Within MACE-MPA-0 (machine-learned potential), Fe2PdPt (space group No. 47) is found to have a formation energy from the elements of -0.15 eV atom⁻¹.

Within DFT (PBEsol), AlMn2Zn (space group No. 123) is found to have a formation energy from the elements of -0.08 eV atom⁻¹.

LaLuTe6 (space group No. 38) was studied in PBE+D3(BJ), where its formation energy from the elements equals -0.96 eV atom⁻¹.

Within PET-OMAD-S+D3(BJ) (machine-learned potential), CsAlBr4 (space group Pnma) is found to have a formation energy from the elements of -1.67 eV atom⁻¹.

Within PBE+D3, As2OSi2 (space group No. 36) (remark: doubtful: it includes the strain energy of another functional's geometry) is found to have a formation energy from the elements of -0.66 eV atom⁻¹.

CsF2N2Re (space group No. 15) was studied in DFT (PBEsol), where its formation energy from the elements equals -1.11 eV atom⁻¹.

Cr3Mo3Si2 (space group No. 155) was studied in DFT (r2SCAN) (remark: doubtful: it includes the strain energy of another functional's geometry), where its formation energy from the elements equals -0.18 eV atom⁻¹.

Within DFT (PBEsol), a nanosheet of CoNiO4 (space group No. 10) (1 layer) (remark: doubtful: it includes the strain energy of another functional's geometry) is found to have a formation energy from the elements of -0.88 eV atom⁻¹.